Computed values

When the reaction Si-O + HF → Si-F + H-O of one molecule with one Si-O bond in amorphous Si₄₄O₆₆ (SiOₓ, x = 1.5) (at one 1.63 Å bond picked as typical, with the attacked Si bonded to 3 O and 1 Si, and the leaving O to 2 Si at an angle of 146° to the bond, at the transition state) is calculated with r2SCAN+rVV10 (remark: the glass is a bond-switching model), the ν_imag (rest of the glass frozen) is 135 cm-1, the r(Si_attacked–O_leaving) is 1.80 Å, the separation between the Si under attack and the incoming molecule's F is 1.92 Å, the distance of the transferred hydrogen atom from the molecule's fluorine atom is 1.38 Å and the distance of the transferred hydrogen atom from the leaving oxygen atom is 1.05 Å. We ran r2SCAN+rVV10 on a gain peak (mostly the antisymmetric stretch of H bonded to two Si) in the infrared difference spectrum (after less before, reacting groups only, field normal to the surface, 20 cm-1 line width) of the step SiH2Cl* → SiH* + HCl(g) (at two bonded surface atoms (Si-SiH2Cl and Si-H)) on otherwise H-covered Si(110) (1.3 nm² cell) (remark: the product may have lower forms) and found that its band position (harmonic approximation) is 1567 cm-1. When initially bare Si0.5Ge0.5(100), with buckled dimers (p(2×2)), after adsorbing 3.3 HF per nm² (1.23 nm² cell) is calculated with rev-vdW-DF2//r2SCAN+rVV10 (remark: one random arrangement of the alloy; r2SCAN+rVV10 missed its lab check on level shifts), the vacuum level shift relative to the unmodified surface, referenced to the electrostatic potential deep in the slab is 0.49 eV. When the reaction Ti(N(CH3)2)2Cl* + Al(CH3)3Cl* → Ti(N(CH3)2)2(CH3)Cl* + Al(CH3)2Cl* on Al-terminated Al3Ti(110) is calculated with harmonic transition-state theory on rev-vdW-DF2 (remark: this method missed its lab check on barriers; an adsorbate has partly split), the log10 of the reverse rate coefficient in s⁻¹ per surface site at 300 °C, for unit coverages of the reacting species is 1.5. When the gas-phase dissociation Mn(iPr-amd) → Mn + iPr-amd (iPr-amd: N,N'-diisopropylacetamidinato) is calculated with B2GP-PLYP-D3(BJ)//ωB97X-D3(BJ) (remark: not checked against measurements), the energy required to break the bond at T = 0 K is 2.83 eV. We ran ωB97X-D3(BJ) on the reactant complex of the gas-phase abstraction Ir(EtCp)(chd) + CH3 → Ir(cyclo[CH2CHCHCHCHCH])(EtCp) + CH4 (doublet; chd: 1,3-cyclohexadiene) and found that its ΔS with respect to the free reactants at 298 K and 1 bar is -95.7 J/(mol K), its Hirshfeld group charge Q of the atoms originating from the first reactant is 0.00 e and its spin density summed over the first reactant's atoms is 0.01. When the reaction O-H* + HfI4 → O-HfI3* + HI on amorphous Al2O3 with 7.2 OH per nm² (1.11 nm² cell) is calculated with HSE06-D3(BJ)//r2SCAN+rVV10 (remark: r2SCAN+rVV10 missed its lab check on barriers; a higher saddle may lie on the way; a lower path may exist; includes a surface proton's move; one patch of a glass that a learned potential made; other bonds change too; the slab has a lower form), the transition-state energy relative to the adsorbed state is 1.12 eV. When the reaction Mo(cyclo[CCHCHCHCH])* → Mo* + cyclo[CCHCHCHCH]* on Si-terminated tetragonal MoSi2(112) is calculated with optB88-vdW//rev-vdW-DF2 (remark: this method puts whole depositions too far uphill), the reaction energy with each species adsorbed separately is 2.04 eV. When the reaction Ir(MeCp)(chd)* → Ir(cyclo[C(CH2)CHCHCHCH])(chd)* + H* on Ir(111) precovered with 5.0 O per nm² (1.61 nm² cell, chd: 1,3-cyclohexadiene) is calculated with rev-vdW-DF2 (remark: this method missed its lab check on clean surfaces' barriers; any barrier to entering the layer is left out), the apparent activation barrier, referenced to the gas-phase reactant is -0.59 eV. When As-doped Si₃Ge (P-4m2, 3.12% of Ge sites substituted, 3.8×10²⁰ cm⁻³) (ordered alloy, periodic array of neutral dopants, at the undoped r2SCAN lattice, no spin-orbit coupling) is calculated with LAK on r2SCAN geometries (remark: the same calculation in HSE06 missed its lab check), the calculated energy gap change of the dopant-free host with an equal number of excess electrons in a homogeneous neutralizing background is 0.003 eV. We ran HSE06-D3(BJ)//r2SCAN+rVV10 on RuO4 adsorbed on a full inhibitor layer of acetic acid (bound by AcOH + OH* → C2H3O2* + H2O; 3.4 per nm²), less one molecule per cell, on amorphous SiO₂ with 4.1 OH per 100 Å² of surface (1.45 nm² cell) (remark: not checked against measurements; one patch of a glass that a learned potential made; the slab has a lower form) and found that its ΔE_ads for the molecularly adsorbed state (negative = stable) is -0.54 eV. When the saddle point for H migration into the Si-terminated (101̄2) surface of TaSi₂ (1.0 H atoms/nm², between its most stable site on the surface and that up to 2.15 Å deep) is calculated with rev-vdW-DF2, the lower frequency of the two H modes orthogonal to the reaction coordinate in a rigid host is 635 cm-1 and the higher frequency of the two H modes orthogonal to the reaction coordinate in a rigid host is 1462 cm-1. We ran r²SCAN on the Ti-O pair (Ti on Cu's site and interstitial O) in Cu [Fm-3m] (108-site supercell) (remark: not checked against measurements; only an order of magnitude, with no vibrational entropy) and found that its log₁₀ K_pair at 100 °C (dilute-limit equilibrium ratio of pair concentration to the product of isolated-solute concentrations, all per host atom) is 18.7 and its log₁₀ K_pair at 400 °C (dilute-limit equilibrium ratio of pair concentration to the product of isolated-solute concentrations, all per host atom) is 10.7. We ran PBEsol on HSE06 geometries on a pair made of substitutional F on the O site and interstitial H in baddeleyite (zirconia) (charge +1, spin 1/2, on the O site with 3 Zr at a mean 2.09 Å, about C1 symmetry, nucleus: Zr with 7 O at 2.05 to 2.25 Å, 3.34 Å from the atom with the most spin) (remark: hardly checked against measurements for such a metal; this charge is never the stable one; the orbital term is left out, and may be large; the isotropic part lacks core polarization) and found that its ⁹¹Zr anisotropic hyperfine coupling constant b (A∥ = a + 2b) is 1.36 MHz. We ran HSE06 on r2SCAN geometries on an O atom (bonded to 1 In, 1 Ga and 1 Zn; to 1 In, 1 Ga and 2 Zn without the defect; 1.82 Å from the defect) at an O vacancy (charge +2; the missing O was bonded to 2 In and 2 Zn; nearest metals Zn at 2.2 Å, Zn at 2.4 Å, In at 2.5 Å, In at 2.7 Å and Ga at 2.9 Å) in amorphous InGaZnO_x (In/Ga/Zn molar ratio 2/1/1) (remark: such values missed their lab check; a learned potential made the glass; includes a lasting rearrangement of the glass) and found that its oxygen-17 quadrupolar coupling C_Q is 5.09 MHz. We ran HSE06 on a N-on-Si antisite defect in beta-silicon nitride (charge 0, spin 1/2, about C1 symmetry, nucleus: Si with 4 N at 1.71 to 1.77 Å, 2.63 Å from the atom with the most spin) and found that its net spin within the atom's Voronoi cell is 0.014 electrons, its net s-electron spin within the atom's projector augmented-wave sphere is 0.003 electrons, its p-projected spin magnetization within the atom's PAW sphere is 0.006 electrons and its d-orbital spin population in the atom's PAW sphere is 0.003 electrons. When the reaction P (adatom) + Si (top layer) → P (top layer) + Si (adatom) (an adatom's exchange into the top layer) on bare Si(001)-(2×1) surface, biaxial strain +1.5% (2.44 nm² cell) is calculated with RPBE//r2SCAN+rVV10 (remark: not checked against measurements; a bare dimer is flat rather than buckled in some state; on this stretched face a flat dimer may be lower), the barrier height is 0.95 eV and the barrier for the reverse reaction is 0.31 eV. When the dissociation of IrH₂F₂ into IrHF₂ and H in the gas phase is calculated with B2GP-PLYP-D3(BJ)//ωB97X-D3(BJ) (remark: not checked against measurements), the energy required to break the bond at T = 0 K is 2.51 eV. We ran r2SCAN+rVV10 on wurtzite Al0.75Sc0.25N with Ga on 16.7% of the cation sites (stress-free, one quasi-random Al28Sc12Ga8N48 cell, uniform polarization reversal through the layered hexagonal structure) and found that its c-axis spontaneous polarization, half the polarization change on switching is 119.1 μC/cm2, its mean displacement of the anion sublattice relative to the cation sublattice is 1.130 Å and its path-averaged Z* per anion is -3.00 e. When the aqueous cleavage of the Si-O bond of SiF2-O in the ring SiF2O(SiH2O) (a cluster model of strained SiO2) by HF (3 further explicit waters, etchant at 1 mol/L, associative path) is calculated with ωB97M-V/SMD//B3LYP-D4 (remark: this method missed its lab check), the Gibbs free energy of the product complex relative to the separated reactants at 25 °C is -103.2 kJ mol⁻¹. When an In atom (bonded to 5 O at 1.99 to 2.23 Å) in amorphous In-Zn-O with In:Zn = 5:1 (defect-free, quenched sample 2) is calculated with LAK on r2SCAN geometries (remark: such values missed their lab check, which had only other elements; a learned potential made the glass), the quadrupole coupling constant C_Q of ¹¹⁵In is -134 MHz. We ran LAK on r2SCAN+rVV10 geometries on 2H-MoSe₂ (space group P63/mmc) with P replacing 2.08% of the Se atoms (6.7×10²⁰ cm⁻³) (bulk layered crystal, periodic array of neutral dopants, at the undoped r2SCAN+rVV10 lattice, no spin-orbit coupling) (remark: the same calculation in HSE06 missed its lab check) and found that its calculated Eg(doped) − Eg(undoped), taken between host-like band edges is -0.093 eV. When layered hexagonal Ga₀.₇₅Sc₀.₂₅N alloyed with La (4.17% of the cation sublattice), flat layers imposed (stress-free, one quasi-random Ga34Sc12La2N48 cell) is calculated with PBEsol (remark: not checked against measurements), the unit-cell dimension a is 3.454 Å and the lattice constant c is 4.626 Å. We ran CCSD(T)//PBE0-D3(BJ) on the gas-phase reaction SiH3(NH2) → SiH2 + NH3 (remark: not checked against measurements) and found that its reaction enthalpy at 298 K is 266.9 kJ mol⁻¹.